First-principles data

DFT (PBE) run on α-quartz SiO2 (P3221) finished: energy relative to the C2/c structure = 6.28 meV/atom
DFT (LDA) run on fluorite-type O₂Sn (#225) finished: energy relative to the C2/c structure = -222.7 meV/atom
DFT (r2SCAN) run on ilmenite-type GeMgO₃ (#148) (remark: doubtful: it includes the strain energy of another functional's geometry) finished: energy relative to the C2/c structure = -1.42 meV/atom